Computed values

| formula | space group | case | theory | remark | result |
|---|---|---|---|---|---|
| tetragonal Ga2Ru | P4/mmm | - | MACE-MPA-0 (machine-learned potential) | - | cell volume per atom 16.7 Å³ per atom |
| cubic Au2GdMg | Fm-3m | - | r2SCAN | - | lowest zone-center optical phonon frequency (negative if imaginary) 54.46 cm⁻¹ |
| monoclinic AgLiPbSe2 | P2/c | - | LDA | doubtful: it includes the strain energy of another functional's geometry | formation enthalpy -0.50 eV atom⁻¹ |
| Cu3Au-type Ni3Pt | - | alternating spin-up and spin-down (111) planes | r2SCAN | - | average DOS within approximately ±0.4 eV of the Fermi level 1.484 states/eV per atom; maximum local spin moment 0.593 μ_B; total energy minus that of the run with ferromagnetic starting moments 78.86 meV per Ni atom |